First-principles data

Task: estimate the ωB97M-V//ωB97X-D3(BJ) result for gaseous SeHMe (name: hydrido(methyl)selenium) (remark: the ion is at best metastable).
Answer: Se 4p contribution to the orbital occupied by the extra electron in the fragmented anion 92 %, C 2p contribution to the orbital occupied by the extra electron in the fragmented anion 6 % and ⟨r²⟩^(1/2) of the extra electron's orbital in the dissociated anion 1.8 Å